DFT results

Calculations on Zr₂GeO₂ in Cmcm, No. 63 with r2SCAN yield a volume per atom of 15.0 Å3/atom.

Calculations on SrF₂ in P4/nmm, No. 129 with HSE06 yield a calculated E_g^dir of 8.77 eV.

Calculations on MgVCrCuZnSn in R-3m, No. 166 with r2SCAN yield a total magnetic moment per atom of 0.00 μB per atom.

Calculations on Y₂Cr₂S₅ in P2/c, No. 13 with r²SCAN+rVV10 yield a mass density of 3.85 g cm⁻³, a ΔE vs. competing phases of 49 meV atom⁻¹ and an E_coh per atom of 5.21 eV per atom.

Calculations on BiCrBPTe₆ in P1, No. 1 with r²SCAN+rVV10 yield a calculated E_g^dir of 0.93 eV.

Measurements on YB4 (P4/mbm) find a formation enthalpy of -261.7 kJ/mol (UB4 type, 298 K, reaction calorimetry with Pt). Calculations on YB4 in P4/mbm with revTPSS yield a formation energy per atom of -0.65 eV per atom.

Calculations on Ba3Mo2O7 in I4/mmm with r²SCAN+rVV10 yield a total magnetic moment per atom of 0.00 μB per atom.

Calculations on BaGdYSiTe2 in P3m1 with r2SCAN (remark: the magnetic order is undecided) yield a total magnetic moment per atom of 0.00 μB per atom.

Calculations on CuHfTaTe₅ in P2₁/m, No. 11 with r²SCAN+rVV10 yield a formation energy per atom of -0.54 eV per atom.

Calculations on Sc₁₂Ti₃Fe₅Ni₃Be in R3m, No. 160 (double counting: fixed, bands: pbesol, kelvin: 600) with PBEsol+DMFT at 600 K with a fixed double counting, paramagnetic yield an E_g (DMFT, paramagnetic) of 0.0 eV, a DMFT mass enhancement of 1.43, a γ per formula unit (DMFT) of 79.7 mJ/(mol K²), a largest long-time local moment (z component, paramagnetic DMFT) of 1.11 Bohr magnetons and a maximum instantaneous local moment along a single axis (DMFT) of 2.10 Bohr magnetons.

With HSE06, we obtain for CaY₂S₄ in P2/m, No. 10 a calculated bandgap energy of 2.38 eV.

Calculations on AuScTe₃ in P1, No. 1 with r²SCAN+rVV10 yield a total magnetic moment per atom of 0.00 μB per atom.

With the RPA on formation and cohesion (on r²SCAN's orbitals), we obtain for Sr₄HfTiO₈ in Cmmm, No. 65 (remark: from hcp Ti) a compound formation energy from RPA total energies of -3.39 eV per atom.

With r2SCAN, we obtain for CaFeAlGe₂ in P3m1, No. 156 a total magnetic moment per atom of 0.00 μB per atom.

With diffusion Monte Carlo on cohesion (with LDA's fixed nodes), we obtain for Mg₃SbN in Pm-3m, No. 221 a diffusion Monte Carlo cohesive energy of 3.11 eV per atom.

In experiments on WO3 (P21/c), the smallest direct gap is 3.5 eV (direct optical gap, photoelectrochemical). Calculations on WO3 in Fd-3m with G₀W₀@r²SCAN yield a lowest direct r2SCAN+G0W0 bandgap of 4.16 eV and a r2SCAN-based G0W0 direct–fundamental gap difference of 0.29 eV.

Calculations on In7Te in Fm-3m with the RPA on formation and cohesion (on r²SCAN's orbitals) yield a RPA atomization energy per atom of 2.47 eV per atom and a compound formation energy from RPA total energies of -0.03 eV per atom.

With HSEsol, we obtain for Fr2KInCl6 in Fm-3m a calculated E_g^dir of 5.09 eV, a mass density of 4.14 g cm⁻³ and a ΔE vs. competing phases of -17 meV atom⁻¹.

Calculations on VPt3 in Pm-3m with r2SCAN yield a center of gravity of the occupied Pt d-projected DOS of -3.89 eV.

With PBEsol, we obtain for the (101) facet of Mo₄CH₂ in Pbam, No. 55 a surface energy σ of 2.88 J m-2.

Calculations on Nd₂PdPb in I4/mcm, No. 140 with r2SCAN yield a formation energy per atom of -0.76 eV per atom.

Calculations on Sr3Ni8B8 in C2/m with r2SCAN yield a bulk elastic modulus of 88 GPa.

With r2SCAN, we obtain for Cu3Sc5S4 in R-3m a volume per atom of 17.2 Å3/atom.

With PBEsol, we obtain for LuMnC in P42/mmc a shear modulus G of 82 GPa and a Young's modulus (Y) of 203 GPa.